DFT (r2SCAN) gives antimony replacing arsenic (Sb_As) in zinc-blende boron arsenide (electrically neutral) an on-site force constant of Sb (in any direction) of 20.9 eV/Å².

DFT (PBEsol) predicts that Sb on Ga's site in zinc-blende GaAs [F-43m] (charge +2) (remark: from a small supercell, whose images affect the defect strongly) has an on-site force constant of Sb (in any direction) of 10.7 eV/Å².

DFT (PBEsol) predicts that antimony replacing boron (Sb_B) in cubic boron phosphide (net charge +2 e) (remark: from a small supercell, whose images affect the defect strongly) has an on-site force constant of Sb (in any direction) of 22.6 eV/Å².

DFT (r2SCAN) gives Sb on Zn's site in wurtzite ZnO [P63mc] (charge +1) an on-site force constant of Sb (softest direction) of 15.7 eV/Å², an on-site force constant of Sb (intermediate direction) of 16.4 eV/Å² and an on-site force constant of Sb (stiffest direction) of 17.4 eV/Å².

DFT (PBEsol) gives antimony replacing aluminum (Sb_Al) in α-alumina (net charge -2, off-centre Sb in the optimised geometry) an on-site force constant of Sb (softest direction) of 14.8 eV/Å², an on-site force constant of Sb (intermediate direction) of 26.1 eV/Å² and an on-site force constant of Sb (stiffest direction) of 26.1 eV/Å².

DFT (PBEsol) gives Sb on B's site in BN [F-43m] (charge +1, 1 unpaired electron) (remark: from a small supercell, whose images affect the defect strongly) an on-site force constant of Sb (softest direction) of 35.1 eV/Å², an on-site force constant of Sb (intermediate direction) of 48.1 eV/Å² and an on-site force constant of Sb (stiffest direction) of 48.1 eV/Å².

hybrid DFT (HSE06) predicts that antimony replacing gallium (Sb_Ga) in β-gallium oxide [C2/m, monoclinic] (octahedrally coordinated Ga site, q = +2) has an on-site force constant of Sb (softest direction) of 34.1 eV/Å², an on-site force constant of Sb (intermediate direction) of 41.1 eV/Å² and an on-site force constant of Sb (stiffest direction) of 45.0 eV/Å².

DFT (r2SCAN) predicts that Sb on In's site in bixbyite In2O3 [Ia-3] (S6-symmetric In site, charge +2) has an on-site force constant of Sb (softest direction) of 26.9 eV/Å², an on-site force constant of Sb (intermediate direction) of 36.7 eV/Å² and an on-site force constant of Sb (stiffest direction) of 36.7 eV/Å².